Calculated properties

Compound  Symmetry  System  Method  Frequency below which heat is carried (50%) [cm-1]  Frequency below which heat is carried (90%) [cm-1]
hcp Ni  P63/mmc  at 600 K  r2SCAN  156  220